{"formula": "Cd3Zn2S5", "sg": "Cm", "case": "(010) surface, film 8.1 angstroms in thickness", "xc": "PBE", "ionization potential (IP) [eV]": 6.03}
{"formula": "MgRuSn4", "sg": "I4/mcm", "case": "neutral Ru vacancy defect, 24-atom supercell", "xc": "PBEsol", "remark": "doubtful", "DOS within ~0.4 eV of E_F [states/eV per atom]": 0.349}
{"formula": "MgHg2", "sg": "I4/mmm", "case": "(110) surface, film 11.1 angstroms in thickness", "xc": "PBEsol", "WF [eV]": 3.43}
{"formula": "LiBeAs", "sg": "P4/nmm", "case": "(100) surface, 9.4 Å film", "xc": "HSE06@PBE", "ionization potential (IP) [eV]": 4.55}